DFT results

- cubic ScCo3C [Pm-3m, No. 221]: DFT-PBEsol longitudinal speed of sound in a polycrystal 7.219 km/s, transverse speed of sound in a polycrystal 3.861 km/s, elastic Debye temperature 583.8 K
- hexagonal NbMoN2 [P-6m2, No. 187]: PET-MAD-S 1.6 (machine-learned potential) lowest optical phonon at the zone centre (negative if imaginary) 143.7 cm⁻¹